First-principles data

Formula & System & Theory & Remark & Result \\
\hline
amorphous In-Ga-Zn-O (In:Ga:Zn = 1:1:2) & Zn atom (bonded to 4 O; 3.13 Å from the defect) at interstitial H (charge +1; as a hydroxyl; nearest metals Ga at 2.5 Å, In at 2.6 Å, In at 2.7 Å, Ga at 2.9 Å and Zn at 3.0 Å) & HSE06 on r2SCAN geometries & such values missed their lab check; a learned potential made the glass & quadrupole coupling C_Q of ⁶⁷Zn -26.0 MHz \\
a-GaZnO (Ga:Zn = 2:1) & Zn atom (bonded to 4 O at 1.90 to 2.06 Å), undefected host, quenched structure no. 3 & r2SCAN & such values missed their lab check; a learned potential made the glass; the sign means little, as η is near 1 & quadrupole coupling C_Q of ⁶⁷Zn 19.3 MHz; field-gradient asymmetry η 0.96 \\
amorphous In-Ga-Zn-O (In:Ga:Zn = 1:4:1) & Zn atom (bonded to 4 O at 1.96 to 2.00 Å) (the lower in coupling of 2 such), undefected host, quenched structure no. 3 & r2SCAN & such values missed their lab check; a learned potential made the glass & quadrupole coupling C_Q of ⁶⁷Zn 17.9 MHz; field-gradient asymmetry η 0.88 \\
amorphous Ga-Zn oxide (Ga:Zn = 1:1) & Zn atom (bonded to 4 O; 2.95 Å from the defect) at an O vacancy (charge 0; the missing O was bonded to 2 Ga and 1 Zn; nearest metals Ga at 1.6 Å, Zn at 1.7 Å, Ga at 2.8 Å, Zn at 3.0 Å and Ga at 3.2 Å) & r2SCAN & such values missed their lab check; a learned potential made the glass & quadrupole coupling C_Q of ⁶⁷Zn 14.2 MHz; field-gradient asymmetry η 0.87 \\